{"compound": "zinc blende ZnO with Li on 25% of the cation sites and B on 25% of the cation sites", "system": "stress-free, one quasi-random Zn24Li12B12O48 cell", "method": "DFT-PBEsol", "remark": "not checked against measurements", "E − Ewz [meV per formula unit]": 7.1}
{"compound": "ZnO in the flat-layer P6_3/mmc-type hexagonal structure (planarity imposed), with Li on 8.33% and Y on 8.33% of cation sites", "system": "fully relaxed, single Zn40Li4Y4O48 SQS", "method": "r2SCAN+rVV10", "remark": "not checked against measurements", "E − Ewz [meV per formula unit]": 63.2}
{"compound": "rock salt GaN with Mg on 16.7% of the cation sites and Sn on 16.7% of the cation sites", "system": "stress-free, one quasi-random Ga32Mg8Sn8N48 cell", "method": "HSE06 on r2SCAN+rVV10 geometries", "remark": "the same calculation in r2SCAN+rVV10 missed its lab check", "E − Ewz [meV per formula unit]": 621.0}
{"compound": "hexagonal Al0.67Sc0.33N (layered, basal planes fixed flat) with site occupancies of 8.33% Zn (cation) and 8.33% O (anion)", "system": "fully relaxed, single Al28Sc16Zn4N44O4 SQS", "method": "DFT-r2SCAN", "remark": "not checked against measurements", "E − Ewz [meV per formula unit]": 95.6}
{"compound": "layered hexagonal (held flat) Al0.67Sc0.33N with Zn on 8.33% of the cation sites and Ti on 8.33% of the cation sites", "system": "stress-free, one quasi-random Al24Sc16Ti4Zn4N48 cell", "method": "DFT (LDA)", "remark": "not checked against measurements", "E − Ewz [meV per formula unit]": 5.7}
{"compound": "layered hexagonal (held flat) Zn0.67Mg0.33O with Sn on 4.17% of the cation sites and compensating vacancies on 4.17% of the cation sites", "system": "stress-free, one quasi-random Zn28Mg16Sn2O48 cell", "method": "DFT (LDA)", "remark": "not checked against measurements", "E − Ewz [meV per formula unit]": 15.4}
{"compound": "AlN in the flat-layer P6_3/mmc-type hexagonal structure (planarity imposed), with B on 8.33% and Y on 8.33% of cation sites", "system": "fully relaxed, single Al40B4Y4N48 SQS", "method": "DFT (LDA)", "remark": "not checked against measurements", "E − Ewz [meV per formula unit]": 238.3}
{"compound": "zb-ZnO with 4.17% of the cations replaced by Na and 2.08% of the O sites left vacant for charge compensation", "system": "fully relaxed, single Zn46Na2O47 SQS", "method": "HSE06 on r2SCAN+rVV10 geometries", "remark": "not checked against measurements", "E − Ewz [meV per formula unit]": 24.9}
{"compound": "sphalerite-type Al0.67Sc0.33N with 4.17% Si occupancy of the cation sites and 4.17% C occupancy of the anion sites", "system": "fully relaxed, single Al30Sc16Si2C2N46 SQS", "method": "DFT (LDA)", "remark": "not checked against measurements", "E − Ewz [meV per formula unit]": 102.4}
{"compound": "hexagonal AlN (layered, basal planes fixed flat) with site occupancies of 2.08% Ca (cation) and 2.08% O (anion)", "system": "fully relaxed, single Al47CaN47O SQS", "method": "HSE06 on r2SCAN+rVV10 geometries", "remark": "not checked against measurements", "E − Ewz [meV per formula unit]": 212.6}
{"compound": "zb AlN with 2.08% anion substitution by P", "system": "supercell of Al48PN47, σij = 0 for all components", "method": "DFT-PBEsol", "remark": "not checked against measurements", "E − Ewz [meV per formula unit]": 41.9}
{"compound": "layered hexagonal (held flat) ZnO with S on 2.08% of the anion sites", "system": "stress-free, Zn48O47S cell", "method": "HSE06 on r2SCAN+rVV10 geometries", "remark": "not checked against measurements", "E − Ewz [meV per formula unit]": 138.7}